Simulation summary

Task: estimate the PBEsol ΔSCF on r²SCAN+rVV10 geometries result for an N atom (in a molecule with no bond to the surface; bonded to C and N; accepting an H bond from O) of intact adsorbed 1,2,4-triazole on amorphous SiO2 with 4.1 OH per nm² (coverage 0.69 per nm²) (remark: its lab check passed, but had no case like this; one small patch, and a learned potential made the glass; the surface is metastable, as it has a lower form).
Answer: N 1s XPS binding energy referred to the vacuum level of the surface before adsorption and calibrated to a single measured peak 406.07 eV

Task: estimate the r²SCAN ΔSCF on r²SCAN+rVV10 geometries result for an N atom (bonded to 2 C, and to Zr of the surface) of intact adsorbed pyridine on hydroxylated monoclinic ZrO2(-111), with 4.5 bridging OH per nm² (coverage 0.75 per nm²) (remark: its lab check passed, but had no case like this).
Answer: N 1s XPS binding energy referred to the vacuum level of the surface before adsorption and calibrated to a single measured peak 404.51 eV

Q: What does PBEsol ΔSCF on r²SCAN+rVV10 geometries give for an N atom (in C9H17HfN2; bonded to 2 C and Hf; one of 2 alike) of the adsorbed product of the step Si-H* + HfCp(NMe2)3 → Si-Hf(C5H5)(NMe2)2* + HNMe2 on Si(100)-(2×1), with one H on each dimer atom (coverage 0.85 per nm²) (remark: its lab check passed, but had no case like this; the product may have lower forms)?
A: The N 1s XPS binding energy referred to the vacuum level of the surface before adsorption and calibrated to a single measured peak is 402.93 eV.

Q: What does PBEsol ΔSCF on r²SCAN+rVV10 geometries give for a surface N atom (bonded to 2 Si, and to Ga of the adsorbate; 1.4 Å below the adsorbate-free surface's top heavy atom) beside the adsorbed product of the step N-H* + GaEt3 → N-GaEt2* + C2H6 on (0001) surface of β-Si3N4 with NH2 and NH coverages of 6.0 and 6.0 nm⁻² (coverage 0.67 per nm²) (remark: its lab check passed, but had no case like this; the product may have lower forms)?
A: The N 1s XPS binding energy referred to the vacuum level of the surface before adsorption and calibrated to a single measured peak is 400.18 eV and the N 1s core-level shift with respect to the substrate line is -0.37 eV.

Task: estimate the r²SCAN ΔSCF result for an N atom (bonded to 1 Al at 2.06 Å and 4 Ti at 2.08 to 2.16 Å; bonded to the added Al; in the electrode's outer plane) at Al on Ti's site (0.3 Å outside the electrode's outer plane) in a stack of metal-insulator-metal stack (amorphous HfO2, TiN(001) electrodes) (remark: atoms' shifts narrowly missed their lab check; one small model of the interface; the stack has a lower, rebuilt form).
Answer: N 1s core-level binding energy referenced to EF and calibrated against one experimental peak 396.47 eV and N 1s XPS chemical shift from the mean line of the electrode interior in the defect-free stack -0.66 eV

Task: estimate the RPBE ΔSCF on r²SCAN+rVV10 geometries result for an N atom (in NH; bonded to H, and to 3 Ru of the surface) of the adsorbed product of the step NH2* → NH* + H* (earlier: NH2 is adsorbed alone) on bare Ru(0001) surface (coverage 0.99 per nm²) (remark: the product may have lower forms).
Answer: N 1s core-level binding energy relative to EF (calibrated against one experimental peak) 397.70 eV

Q: What does PBEsol ΔSCF on r²SCAN+rVV10 geometries give for an N atom (bonded to 3 C, and to Hf of the surface) of intact adsorbed NMe3 on hydroxylated m-HfO2(-111) slab with 2.3 singly coordinated and 2.3 bridge-bonded OH groups per nm² of surface (coverage 0.76 per nm²) (remark: its lab check passed, but had no case like this)?
A: The N 1s XPS binding energy referred to the vacuum level of the surface before adsorption and calibrated to a single measured peak is 404.93 eV.

Task: estimate the PBEsol ΔSCF on r²SCAN+rVV10 geometries result for an N atom (bonded to 2 H, and to 2 Rh of the surface) of intact adsorbed NH2 on bare Rh(111) surface (coverage 1.01 per nm²).
Answer: N 1s core-level binding energy relative to EF (calibrated against one experimental peak) 398.20 eV

Task: estimate the PBEsol ΔSCF on r²SCAN+rVV10 geometries result for an N atom (bonded to 2 H and C, and to Ti of the surface) of intact adsorbed aniline on bare TiN(100) surface (coverage 0.86 per nm²) (remark: its lab check passed, but had no case like this).
Answer: N 1s core-level binding energy relative to EF (calibrated against one experimental peak) 401.12 eV and N 1s core-level shift with respect to the substrate line 3.68 eV

Q: What does HSE06 ΔSCF on r²SCAN+rVV10 geometries give for a surface N atom (bonded to Al, and to W of the adsorbate; accepting an H bond from N; level with the adsorbate-free surface's top heavy atom) beside the adsorbed product of the step N-H* + WF6 → N-WF5* + HF on AlN (10-10) face with all top aluminum sites singly occupied by NH2 and all top nitrogen sites singly occupied by hydrogen (coverage 1.08 per nm²) (remark: its lab check passed, but had no case like this; the product may have lower forms)?
A: The N 1s XPS binding energy referred to the vacuum level of the surface before adsorption and calibrated to a single measured peak is 400.73 eV and the N 1s core-level shift with respect to the substrate line is -0.21 eV.

Task: estimate the PBEsol ΔSCF on r²SCAN+rVV10 geometries result for an N atom (bonded to H and 2 C) of gaseous ethylmethylamine (HNEtMe) (isolated molecule).
Answer: EB(N 1s) (E_vac = 0, calibrated to one experimental line) 404.74 eV and N 1s CLS relative to N coordinated to 3 H in an isolated NH3 molecule -0.78 eV

Q: What does RPBE ΔSCF on r²SCAN+rVV10 geometries give for an N atom (bonded to 2 C and 2 Al; one of 2 alike) of gaseous tris(dimethylamido)aluminium dimer ([Al(NMe2)3]2) (isolated molecule) (remark: its lab check passed, but lacked some of these elements)?
A: The EB(N 1s) (E_vac = 0, calibrated to one experimental line) is 404.18 eV and the N 1s CLS relative to N coordinated to 3 H in an isolated NH3 molecule is -1.34 eV.

Q: What does PBEsol ΔSCF on r²SCAN geometries give for an N atom (bonded to 5 Ti at 2.11 to 2.17 Å and 1 Hf at 2.19 Å; in the electrode's outer plane against the amorphous HfO2) in a stack of amorphous HfO2 and amorphous SiO2 between TiN(001) electrodes with 1.7 more O per nm² (remark: atoms' shifts narrowly missed their lab check; one small model of the interface)?
A: The N 1s core-level binding energy referenced to EF and calibrated against one experimental peak is 397.43 eV, the ΔBE (N 1s, vs. electrode-interior mean) is 0.03 eV, the initial-state (IS) term of the N 1s core-level shift (CLS) with the mean line inside the electrode set to zero is -0.07 eV and the final-state (screening) contribution to the N 1s binding-energy shift, referenced to the electrode-interior average is 0.10 eV.

Task: estimate the PBEsol ΔSCF on r²SCAN+rVV10 geometries result for an N atom (bonded to N, and to Ir of the surface) of intact adsorbed N2O on (2×2) phase of fcc-site O on Ir(111) at 1/4 ML coverage (coverage 0.98 per nm²) (remark: at best metastable, as a reacted form is lower).
Answer: N 1s core-level binding energy relative to EF (calibrated against one experimental peak) 400.65 eV

Task: estimate the r²SCAN ΔSCF result for an N atom (bonded to 5 Ta at 2.06 to 2.26 Å; in the electrode's outer plane) in a stack of metal-insulator-metal stack (amorphous Al2O3, TaN(001) electrodes, O excess of 4.8 atoms/nm²) (remark: atoms' shifts narrowly missed their lab check; one small model of the interface; the stack has a lower, rebuilt form).
Answer: N 1s core-level binding energy referenced to EF and calibrated against one experimental peak 397.99 eV and ΔBE (N 1s, vs. electrode-interior mean) -0.17 eV

Q: What does PBEsol ΔSCF on r²SCAN+rVV10 geometries give for an N atom (in C2H6N; bonded to 2 C, and to Ga of the surface) of the adsorbed product of the step Ta(NMe2)5 → Ta(NMe2)4* + NMe2* on bare amorphous InGaZnO4 (coverage 0.86 per nm²) (remark: its lab check passed, but had no case like this; one small patch, and a learned potential made the glass; the product may have lower forms)?
A: The N 1s XPS binding energy referred to the vacuum level of the surface before adsorption and calibrated to a single measured peak is 404.07 eV.

Task: estimate the RPBE ΔSCF on r²SCAN+rVV10 geometries result for an N atom (in C2H7NSi; bonded to 2 C and Si, and to Al of the surface) of reacted SiH3(NMe2) (split into C2H7NSi (on Al and Ru) and 2 × H (on Ru)) on bare RuAl(110) surface (coverage 1.00 per nm²) (remark: its lab check passed, but had no case like this; other products may be lower).
Answer: N 1s core-level binding energy relative to EF (calibrated against one experimental peak) 398.51 eV

Task: estimate the HSE06 ΔSCF on r²SCAN+rVV10 geometries result for an N atom (bonded to C and W; one of 2 alike) of gaseous bis(tert-butylimido)bis(dimethylamido)tungsten (W(NtBu)2(NMe2)2) (isolated molecule) (remark: its lab check passed, but lacked some of these elements).
Answer: EB(N 1s) (E_vac = 0, calibrated to one experimental line) 402.13 eV and N 1s CLS relative to N coordinated to 3 H in an isolated NH3 molecule -3.39 eV

Q: What does r²SCAN ΔSCF on r²SCAN+rVV10 geometries give for an N atom (in C2H6N; bonded to 2 C, and to Zn of the surface) of the adsorbed product of the step Hf(NMe2)4 → Hf(NMe2)3* + NMe2* on pristine wurtzite ZnO(10-10) (coverage 0.75 per nm²) (remark: its lab check passed, but had no case like this; the product may have lower forms)?
A: The N 1s XPS binding energy referred to the vacuum level of the surface before adsorption and calibrated to a single measured peak is 402.29 eV.

Task: estimate the r²SCAN ΔSCF on r²SCAN+rVV10 geometries result for an N atom (bonded to 2 C, and to Ge of the surface) of intact adsorbed pyridine on bare Ge(100) p(2×2) surface with tilted dimers (coverage 0.78 per nm²) (remark: less sure, as electrons probably drifted into a level that the hole pulls down).
Answer: N 1s XPS binding energy referred to the vacuum level of the surface before adsorption and calibrated to a single measured peak 405.08 eV

Task: estimate the PBEsol ΔSCF on r²SCAN+rVV10 geometries result for an N atom (bonded to 3 C and In) of gaseous (3-dimethylaminopropyl)dimethylindium (InMe2(dmp)) (isolated molecule) (remark: its lab check passed, but lacked some of these elements).
Answer: EB(N 1s) (E_vac = 0, calibrated to one experimental line) 405.63 eV and N 1s CLS relative to N coordinated to 3 H in an isolated NH3 molecule 0.11 eV

Task: estimate the HSE06 ΔSCF result for an added N atom (bonded to 3 Al at 1.82 to 2.00 Å and 1 In at 2.16 Å; 2.6 Å into the amorphous Al2O3 from the interface) at an O vacancy with added N (charge -1; 2.6 Å into the amorphous Al2O3 from the interface) in a stack of a-Al2O3 on a-InGaZnO4 (remark: atoms' shifts narrowly missed their lab check; one small model of the interface; includes a wider rearrangement of the stack).
Answer: N 1s BE vs. amorphous InGaZnO4 VBM (calibrated to one measured line) 393.51 eV

Task: estimate the HSE06 ΔSCF on r²SCAN+rVV10 geometries result for an N atom (bonded to H, C and N; donating an H bond to O) of intact adsorbed 1,2,4-triazole on a-Al2O3 functionalized with OH at 7.2 groups/nm² (coverage 0.90 per nm²) (remark: one small patch, and a learned potential made the glass; the surface is metastable, as it has a lower form).
Answer: N 1s XPS binding energy referred to the vacuum level of the surface before adsorption and calibrated to a single measured peak 407.09 eV

Task: estimate the PBEsol ΔSCF on r²SCAN+rVV10 geometries result for an N atom (bonded to N, and to Si and Ni of the surface) of intact adsorbed N2O on pristine NiSi(010) in the Pnma setting with b as the smallest lattice parameter (coverage 0.89 per nm²) (remark: its lab check passed, but had no case like this; the thin slab distorts; the surface is metastable, as it has a lower form; at best metastable, as a reacted form is lower; a bond of the surface opens).
Answer: N 1s core-level binding energy relative to EF (calibrated against one experimental peak) 397.98 eV

Q: What does r²SCAN ΔSCF on r²SCAN+rVV10 geometries give for an N atom (in C2H6N; bonded to 2 C, and to 2 W of the surface) of the adsorbed product of the step Hf(NMe2)4 → Hf(NMe2)3* + NMe2* on bare W(110) (coverage 0.88 per nm²) (remark: its lab check passed, but had no case like this; the product may have lower forms)?
A: The N 1s core-level binding energy relative to EF (calibrated against one experimental peak) is 398.63 eV.

Task: estimate the r²SCAN ΔSCF on r²SCAN+rVV10 geometries result for a surface N atom (bonded to 3 Ga, and to In of the adsorbate; level with the adsorbate-free surface's top heavy atom) beside reacted InMe3 (split into CH3In (on Ga and N), CH3 (on N) and CH3 (on Ga)) on bare GaN(10-10) (coverage 1.01 per nm²) (remark: its lab check passed, but had no case like this; other products may be lower).
Answer: N 1s XPS binding energy referred to the vacuum level of the surface before adsorption and calibrated to a single measured peak 401.77 eV, N 1s core-level shift with respect to the substrate line -0.02 eV, N 1s initial-state shift vs. the substrate line 0.07 eV and ΔBE_final(N 1s) vs. substrate peak -0.09 eV

Task: estimate the HSE06 ΔSCF on r²SCAN+rVV10 geometries result for an N atom (bonded to 2 C) of gaseous N,N'-diisopropyl-N'',N''-dimethylguanidine (Hguan) (isolated molecule).
Answer: EB(N 1s) (E_vac = 0, calibrated to one experimental line) 402.71 eV and N 1s CLS relative to N coordinated to 3 H in an isolated NH3 molecule -2.81 eV

Task: estimate the PBEsol ΔSCF on r²SCAN+rVV10 geometries result for an N atom (in H6NSi3; bonded to 3 Si, and to Mo of the surface) of reacted trisilylamine (split into H7NSi3 (on Mo) and 2 × H (on Mo)) on bare Mo(110) (coverage 0.89 per nm²) (remark: its lab check passed, but had no case like this; other products may be lower).
Answer: N 1s core-level binding energy relative to EF (calibrated against one experimental peak) 397.47 eV

Q: What does r²SCAN ΔSCF give for an N atom (bonded to 5 Ti at 2.03 to 2.15 Å; in the electrode's outer plane) in a stack of metal-insulator-metal stack (amorphous Al2O3, TiN(001) electrodes) (remark: atoms' shifts narrowly missed their lab check; one small model of the interface; the stack has a lower, rebuilt form)?
A: The N 1s core-level binding energy referenced to EF and calibrated against one experimental peak is 396.84 eV and the ΔBE (N 1s, vs. electrode-interior mean) is -0.29 eV.

Q: What does r²SCAN ΔSCF give for an N atom (bonded to 6 Ti at 2.09 to 2.13 Å; 4.3 Å into the electrode from the electrode's outer plane) in a stack of amorphous Ta2O5 between TiN(001) electrodes with 5.2 more O per nm² (remark: atoms' shifts narrowly missed their lab check; one small model of the interface)?
A: The N 1s core-level binding energy referenced to EF and calibrated against one experimental peak is 397.26 eV and the ΔBE (N 1s, vs. electrode-interior mean) is 0.00 eV.